Simulation summary

We ran DFT (PBEsol) on rhombohedral GaInO3 (R3m, No. 160) and found that its mh* (harmonic average over directions) is 2.291 m_0. We ran GLLB-SC on SnGeO2 (Aem2) and found that its mh* (harmonic average over directions) is 1.145 m_0. When orthorhombic SnSi2 (Imm2, No. 44) (+1.12% [010]/[001] shear strain) is calculated with DFT (r2SCAN), the mh* (harmonic average over directions) is 0.152 m_0, the strain energy Es is 0.579 meV atom⁻¹ and the τ_shear is 0.672 GPa. When wurtzite AlAs is calculated with DFT (PBEsol), the mh* (harmonic average over directions) is 0.290 m_0, the G_VRH is 38.88 GPa, the VRH Young's modulus is 98.84 GPa, the elastic stiffness constant C11 is 129.8 GPa and the elastic stiffness constant C12 is 48.93 GPa. Experimentally, AlAs (F-43m) has a shear modulus of 42.4 GPa and a Young's modulus of 116 GPa. We ran PBEsol+D3(BJ) on Sn4S3Se5 (Cm) (+1% biaxial strain in the (100) plane) (remark: doubtful) and found that its mh* (harmonic average over directions) is 0.757 m_0. When orthorhombic Sc3TaO7 (C222_1, No. 20) (-1% isotropic strain within the (001) plane) is calculated with revTPSS, the mh* (harmonic average over directions) is 1.875 m_0. We ran TPSS on HfP2S6 (Fdd2) (-1% biaxial strain in the (001) plane) and found that its mh* (harmonic average over directions) is 1.599 m_0. We ran DFT (PBEsol) on rhombohedral InAlO3 (R3c, No. 161) (lattice fixed to that of BiAlO3) (remark: doubtful) and found that its mh* (harmonic average over directions) is 1.894 m_0. When NaLaTi2O6 (Amm2) is calculated with DFT (PBE) (remark: doubtful), the mh* (harmonic average over directions) is 1.345 m_0. We ran DFT (PBE) on monoclinic CaCdZn4O6 (Cm, No. 8) (remark: doubtful) and found that its mh* (harmonic average over directions) is 0.654 m_0. We ran AM05 on orthorhombic NaBBr4 (Cmcm, No. 63) and found that its mh* (harmonic average over directions) is 2.210 m_0. We ran DFT (PBE) on gamma-Ge3N4 (Fd-3m, No. 227) (remark: doubtful) and found that its mh* (harmonic average over directions) is 0.962 m_0. We ran DFT (PBE) on orthorhombic HfWO5 (Pmn2_1, No. 31) and found that its mh* (harmonic average over directions) is 2.857 m_0. When rhombohedral GeSi6 (R3m, No. 160) (-1% isotropic strain within the (0001) plane) is calculated with DFT (PBEsol), the mh* (harmonic average over directions) is 0.210 m_0, the strain energy Es is 2.591 meV atom⁻¹ and the mean in-plane stress (negative in compression) is -2.105 GPa. We ran DFT (PBEsol) on rhombohedral ScGa2Al2N5 (R3m, No. 160) and found that its mh* (harmonic average over directions) is 0.698 m_0. When monoclinic Sc2HfSiO7 (Cm, No. 8) is calculated with DFT (PBE), the mh* (harmonic average over directions) is 3.158 m_0.